Calculated properties

A surface Ti atom (bonded to H and 8 Si, and to Ge of the adsorbate; level with the adsorbate-free surface's top heavy atom) beside reacted GeH4 (split into GeH3 (on Si and Ti) and H (on Si and Ti)) on clean (001) face of TiSi2 in the C54 structure (at a coverage of 0.64/nm²) was studied in r2SCAN ΔSCF on r2SCAN+rVV10 geometries (remark: its lab check passed, but had no case like this; the thin slab distorts; the surface is metastable, as it has a lower form; its calibration, in a metal, may not carry over; other products may be lower), where its binding energy of the Ti 2p3/2 photoemission line (zero at the Fermi level, calibrated using one measured line) equals 453.72 eV.
Within PBEsol ΔSCF on r2SCAN+rVV10 geometries, a surface Ti atom (bonded to 5 N, and to O of the adsorbate; level with the adsorbate-free surface's top heavy atom; one of 3 alike) beside reacted MeSO3H (split into CH3O2S (on Ti) and OH (on Ti)) on bare (100) face of TiN (at a coverage of 0.86/nm²) (remark: its lab check passed, but had no case like this; its calibration, in a metal, may not carry over; other products may be lower) is found to have a binding energy of the Ti 2p3/2 photoemission line (zero at the Fermi level, calibrated using one measured line) of 455.11 eV.